| crystal | case | method | remark | result |
|---|---|---|---|---|
| AlCl3 on the clean diamond(100)-(2×1) surface with symmetric dimers | coverage 0.99 per nm², intact | r2SCAN+rVV10 | this method missed its lab check; a lower magnetic state wasn't used; partly dissociated, with a bond stretched by over 18%; counts from the monomer, though the vapour can be largely dimers | E_ads (negative for stable adsorption) -2.29 eV |
| TiCl4 adsorbed on fluorinated MgO(111), with 13.1 bridging F per nm² | coverage 1.09 per nm², intact | ωB97M-V//r2SCAN+rVV10 | not checked against measurements | E_ads (negative for stable adsorption) -0.37 eV |
| C2H4 on trimethylsilylated α-cristobalite SiO2(101) (2.4 OSiMe3 and 2.4 OH per nm²) | coverage 0.61 per nm², intact | HSE06-D3//r2SCAN+rVV10 | not checked against measurements; one of several forms of this termination | E_ads (negative for stable adsorption) -0.35 eV |
| SF4 on Ir(111) with one fcc-hollow O per four surface Ir atoms in a (2×2) arrangement | coverage 0.98 per nm², intact | vdW-DF2 | not checked against measurements; at best metastable, as a reacted form is lower in r2SCAN+rVV10 | E_ads (negative for stable adsorption) -0.33 eV |
| Pt(MeCp)Me3 adsorbed on Si(100)-(2×1), with one OH and one H on each dimer, and every OH on the same side of the row | coverage 0.85 per nm², intact | HSE06-D3//r2SCAN+rVV10 | not checked against measurements | E_ads (negative for stable adsorption) -0.72 eV |
| Zr(NMe2)4 adsorbed on hydroxylated hexagonal La2O3(0001), with 10.0 OH per nm² | coverage 0.83 per nm², intact | HSE06-D3//r2SCAN+rVV10 | not checked against measurements; one of several forms of this termination; the surface is metastable, as it has a lower form | E_ads (negative for stable adsorption) -2.35 eV |
| Mo(CH2CHCH2)4 adsorbed on the Mo(110) surface | - | optB88-vdW//rev-vdW-DF2 | the same calculation in rev-vdW-DF2 missed its lab check | adsorption energy (negative values indicate binding) -2.16 eV; energy of formation from Mo(s), CH4(g) and H2(g) 11.08 eV |
| AlH3 on the mixed aluminum/cobalt-terminated CoAl (110) surface | - | RPBE//rev-vdW-DF2 | the same calculation in rev-vdW-DF2 missed its lab check | adsorption energy (negative values indicate binding) -3.11 eV; formation energy relative to Al(s) and H2(g) -1.81 eV |
| HCl on chlorine-covered, Al-terminated θ-CuAl2(001) (Cl coverage 5.5 nm⁻²) | 1.46 nm² cell | r2SCAN+rVV10//rev-vdW-DF2 | the same calculation in rev-vdW-DF2 missed its lab check on clean surfaces; an adsorbed state may be short-lived | adsorption energy (negative values indicate binding) -0.39 eV |
| H2S on the bare NiAl(110) surface | coverage 1.08 per nm², intact | rev-vdW-DF2 | the same calculation in r2SCAN+rVV10 missed its lab check | E_ads (negative for stable adsorption) -0.39 eV |
| cyclo[CH2CH2CH2CHCH] adsorbed on Ni/Si-terminated NiSi(010) (axes b < a < c) | - | r2SCAN+rVV10//rev-vdW-DF2 | the same calculation in rev-vdW-DF2 missed its lab check | adsorption energy (negative values indicate binding) -2.30 eV; energy of formation from CH4(g) and H2(g) 3.12 eV |
| MoCl5 bound to hydroxylated monoclinic HfO2(-111), areal OH densities: terminal 2.3/nm², bridging 2.3/nm² | coverage 0.76 per nm², intact | HSE06-D3//r2SCAN+rVV10 | not checked against measurements; partly dissociated, with a bond stretched by over 18%; a bond of the surface opens | E_ads (negative for stable adsorption) -3.51 eV |
| RuO4 on an a-Si3N4 slab with 4.3 NH2 and 4.3 NH per nm² | coverage 0.86 per nm², intact | ωB97M-V//r2SCAN+rVV10 | not checked against measurements; one small patch, and a learned potential made the glass; the surface is metastable, as it has a lower form; a bond of the surface opens | E_ads (negative for stable adsorption) -2.09 eV |
| AlCl2F adsorbed on Al-terminated γ-TiAl(110) | - | rev-vdW-DF2 | this method missed its lab check | adsorption energy (negative values indicate binding) -2.12 eV; formation energy w.r.t. Al(s) + HCl(g) + HF(g) + H2(g) -5.37 eV |
| NH3 adsorbed on TiN(111), with a full layer of NH in the places of the next N | coverage 1.08 per nm², intact | rev-vdW-DF2 | not checked against measurements; an idealized termination | E_ads (negative for stable adsorption) -0.20 eV |
| atomic F adsorbed on bare wurtzite ZnO(10-10) | coverage 0.75 per nm² | rev-vdW-DF2//r2SCAN+rVV10 | not checked against measurements; a self-trapped state could be lower; the gap nearly closes, so it's sensitive to the cell and method | E_ads (negative for stable adsorption) -3.09 eV; adsorption energy with respect to 1/2 F2(g) -1.91 eV |
| HfCp(NMe2)3 adsorbed on bare β-Ga2O3(010) | coverage 0.73 per nm², intact | HSE06-D3//r2SCAN+rVV10 | not checked against measurements; partly dissociated, with a bond stretched by over 18%; the surface is metastable, as it has a lower form; a bond of the surface opens | E_ads (negative for stable adsorption) -4.11 eV |
| HCl adsorbed on fluorinated α-Al2O3(0001), with 15.3 bridging F per nm² | coverage 0.73 per nm², intact | ωB97M-V//r2SCAN+rVV10 | not checked against measurements | E_ads (negative for stable adsorption) -0.15 eV |
| HF adsorbed on zinc-blende ZnS(110), with one H2S for each top Zn, a third of them split into SH and H | coverage 0.82 per nm², intact | HSE06-D3//r2SCAN+rVV10 | not checked against measurements; the surface is metastable, as it has a lower form | E_ads (negative for stable adsorption) -0.52 eV |
| Ru(acac)3 adsorbate on a clean Co(0001) slab | coverage 0.68 per nm², intact | rev-vdW-DF2 | the same calculation in r2SCAN+rVV10 missed its lab check | E_ads (negative for stable adsorption) -1.94 eV |
| clean monoclinic ZrO2(-111) substrate after SiH4 adsorption | coverage 0.75 per nm², intact | ωB97M-V//r2SCAN+rVV10 | not checked against measurements; at best metastable, as a reacted form is lower in r2SCAN+rVV10 | E_ads (negative for stable adsorption) -0.71 eV |
| SiCl4 on the Si-terminated (10-12) surface of NbSi2 | - | rev-vdW-DF2 | this method missed its lab check | adsorption energy (negative values indicate binding) -0.41 eV; formation energy referenced to gas-phase HCl, SiH4 and H2 -3.56 eV |
| Cl* on Al-terminated RuAl(100) with O preadsorbed at a coverage of 20.5 nm⁻² | 1.07 nm² cell | rev-vdW-DF2 | this method missed its lab check on clean surfaces; the surface itself rearranges; the layer rearranges into a lower form than its reference; may include a further rebuilding of the surface | adsorption energy (negative values indicate binding) -3.52 eV; change in adsorbate binding energy from the clean surface (positive = weakened, negative = strengthened) 0.69 eV |
| CH3Cl adsorbed on Si/Ti-terminated C54-TiSi2(131) (axes a < b < c) | - | RPBE//rev-vdW-DF2 | the same calculation in rev-vdW-DF2 missed its lab check | adsorption energy (negative values indicate binding) -0.36 eV; formation energy referenced to gas-phase CH4, HCl and H2 0.57 eV |
| W(CO)6 on the pristine bixbyite In2O3 (111) surface | coverage 0.56 per nm², intact | RPBE-D3//r2SCAN+rVV10 | not checked against measurements; the gap nearly closes, so it's sensitive to the cell and method; a bond of the surface opens | E_ads (negative for stable adsorption) -0.37 eV |
| SrO-terminated tetragonal SrTiO3(001), hydroxylated with 3.3 two-Sr-bridging OH and 3.3 lattice OH per nm², with SiCl4 adsorbed | coverage 0.83 per nm², intact | HSE06-D3//r2SCAN+rVV10 | not checked against measurements; the real surface's reconstruction is left out; the surface is metastable, as it has a lower form; at best metastable, as a reacted form is lower in r2SCAN+rVV10; a bond of the surface opens | E_ads (negative for stable adsorption) -3.17 eV |
| adsorbed N2 on Ru(0001) with preadsorbed F at 11.8 atoms/nm² | 1.02 nm² cell | rev-vdW-DF2 | this method missed its lab check on clean surfaces | adsorption energy (negative values indicate binding) -0.40 eV; change in adsorbate binding energy from the clean surface (positive = weakened, negative = strengthened) 0.34 eV |
| aniline adsorbed on bare GaN(10-10) | coverage 1.01 per nm², intact | RPBE-D3//r2SCAN+rVV10 | not checked against measurements | E_ads (negative for stable adsorption) -1.74 eV |
| H2O adsorbed on bare rutile GeO2(110) | coverage 0.93 per nm², intact | ωB97M-V//r2SCAN+rVV10 | depends on the slab's thickness | E_ads (negative for stable adsorption) -1.40 eV |
| ZnEt2 adsorbed on a free monolayer of MoS2, with one top S in 16 missing | coverage 0.72 per nm², intact | HSE06-D3//r2SCAN+rVV10 | not checked against measurements | E_ads (negative for stable adsorption) -0.85 eV |
| cyclo[CH2CH2CH2CH2CHCH]* on Si-terminated TiSi(210) (b < c < a setting) | - | rev-vdW-DF2 | this method missed its lab check | adsorption energy (negative values indicate binding) -0.83 eV; energy of formation from CH4(g) and H2(g) 4.40 eV |
| AlEt3 adsorbed on 4H-SiC(0001), with one H on each top Si atom | coverage 1.02 per nm², intact | rev-vdW-DF2//r2SCAN+rVV10 | not checked against measurements; counts from the monomer, though the vapour can be largely dimers | E_ads (negative for stable adsorption) -0.58 eV |